Calculated properties

Formula, Method, Remark, Thermochemical threshold energy at 0 K [eV]
the gas-phase dissociative electron attachment e⁻ + Al(O2CH) → Al⁻ + O2CH, r2SCAN-D4//ωB97X-D3(BJ), not checked against measurements, 4.45